r2SCAN meta-GGA run on hexagonal Sr2NiCuAs2 (P-6m2, no. 187), with the lattice vectors of Sr2NiCuP2 (remark: doubtful) finished: 300 K lattice-scattering resistivity along c = 1880 uOhm cm
r2SCAN meta-GGA run on hexagonal Ba2CuZnGe2 (P-6m2, no. 187) (remark: doubtful) finished: 300 K lattice-scattering resistivity along c = 1395 uOhm cm, electronic mean free path at T = 300 K = 7.917 nm
r2SCAN meta-GGA run on tetragonal WPtRu (P4/nmm, no. 129) finished: 300 K lattice-scattering resistivity along c = 41.07 uOhm cm, e-ph coupling constant = 0.305, electronic mean free path at T = 300 K = 8.745 nm
DFT (PBEsol) run on hexagonal Ca2PdAgP2 (P-6m2, no. 187) (remark: doubtful) finished: 300 K lattice-scattering resistivity along c = 1276 uOhm cm
DFT (PBEsol) run on T′-lanthanum copper oxide, -2% (001) biaxial strain (remark: doubtful) finished: 300 K lattice-scattering resistivity along c = 20710 uOhm cm
r2SCAN meta-GGA run on hexagonal HfZr2 (P-6m2, no. 187) (remark: doubtful: two programs disagree under PBEsol) finished: 300 K lattice-scattering resistivity along c = 49.54 uOhm cm, e-ph coupling constant = 0.600
r2SCAN meta-GGA run on Ti3MoIn2 (P4/mmm) (remark: doubtful) finished: 300 K lattice-scattering resistivity along c = 246.9 uOhm cm
DFT (PBEsol) run on Mg4IrPdGe2 (P-6m2) (remark: doubtful) finished: 300 K lattice-scattering resistivity along c = 335.6 uOhm cm
r2SCAN meta-GGA run on hexagonal CaZrB4 (P6/mmm, no. 191) (remark: doubtful: two programs disagree under PBEsol) finished: 300 K lattice-scattering resistivity along c = 22.64 uOhm cm
r2SCAN meta-GGA run on tetragonal TaCu2 (I4/mmm, no. 139) finished: 300 K lattice-scattering resistivity along c = 26.69 uOhm cm
r2SCAN meta-GGA run on hexagonal ordered Ta0.5Nb0.5WP2 (P-6m2, no. 187) (remark: doubtful) finished: 300 K lattice-scattering resistivity along c = 13.03 uOhm cm
DFT (PBEsol) run on hexagonal Ti2W3C2N3 (P-6m2, no. 187) (remark: doubtful) finished: 300 K lattice-scattering resistivity along c = 294.1 uOhm cm
DFT (PBEsol) run on trigonal Ta3V2CN4 (P3m1, no. 156) (remark: doubtful) finished: 300 K lattice-scattering resistivity along c = 255.2 uOhm cm
r2SCAN meta-GGA run on hexagonal Sc4InN2S (P-6m2, no. 187) finished: 300 K lattice-scattering resistivity along c = 283.1 uOhm cm, e-ph coupling constant = 0.333, electronic mean free path at T = 300 K = 6.258 nm
r2SCAN meta-GGA run on La2CuO2 (I4/mmm), on the lattice of La2ZnO2 finished: 300 K lattice-scattering resistivity along c = 2908 uOhm cm, e-ph coupling constant = 0.579
r2SCAN meta-GGA run on trigonal MgYAu2Zn2 (P-3m1, no. 164) (remark: doubtful) finished: 300 K lattice-scattering resistivity along c = 24.47 uOhm cm
r2SCAN meta-GGA run on BaCaMo2N2 (P-4m2) (remark: doubtful) finished: 300 K lattice-scattering resistivity along c = 63.40 uOhm cm